Simulation summary

1. MgZnC2N4 (space group P2/m): DFT (PBEsol) mean electron mass 0.60 electron masses